Simulation summary

Within r2SCAN+rVV10, G-phase Sc6Ni16Ge7 is found to have an avg. imaginary dielectric constant from band-to-band transitions (800–2500 nm) of 37.5, a mean absorption cross section per unit volume of a small sphere in water at wavelengths from 700 to 1350 nm of 6.1 μm² per μm³ and a mean absorption cross section per unit volume of a small sphere in water at wavelengths from 400 to 700 nm of 18.8 μm² per μm³. Within r2SCAN meta-GGA, Y4Co3Ga16 in P4/mmm is found to have an avg. imaginary dielectric constant from band-to-band transitions (800–2500 nm) of 36.2, a mean absorption cross section per unit volume of a small sphere in water at wavelengths from 700 to 1350 nm of 3.25 μm² per μm³ and a mean absorption cross section per unit volume of a small sphere in water at wavelengths from 400 to 700 nm of 9.5 μm² per μm³. Within r2SCAN meta-GGA, koutekite (Cu5As2) is found to have an avg. imaginary dielectric constant from band-to-band transitions (800–2500 nm) of 20.8, a mean absorption cross section per unit volume of a small sphere in water at wavelengths from 700 to 1350 nm of 7.6 μm² per μm³ and a mean absorption cross section per unit volume of a small sphere in water at wavelengths from 400 to 700 nm of 11.6 μm² per μm³. Within r2SCAN meta-GGA, tantalum aluminum carbide (Ta4AlC3) in P63/mmc, No. 194 is found to have an avg. imaginary dielectric constant from band-to-band transitions (800–2500 nm) of 20.6, a mean absorption cross section per unit volume of a small sphere in water at wavelengths from 700 to 1350 nm of 3.7 μm² per μm³ and a mean absorption cross section per unit volume of a small sphere in water at wavelengths from 400 to 700 nm of 10.3 μm² per μm³.